Calculated properties

According to rev-vdW-DF2, Al substituting for Pt in 1T-PtSe2 (space group P-3m1) (1 in 9) has a substitution energy E<sub>sub</sub> of -1.06 eV. According to r²SCAN, Cd<sub>2</sub>Hg<sub>8</sub>Se<sub>3</sub>STe<sub>6</sub> (space group Pm) has an E<sub>f</sub> of -0.26 eV per atom. According to HSEsol, selenium incorporated on the chlorine sublattice in PrTeCl (space group P4/nmm) (25% Se) (remark: doubtful) has a highest spin moment of any atom of 1.919 μB. At the LDA level, Sr<sub>2</sub>ZnPBi(110) surface (space group Cmc2<sub>1</sub>) (8.5 Å film) (remark: doubtful: it includes the strain energy of another functional's geometry) shows a surface energy of 0.77 J/m^2.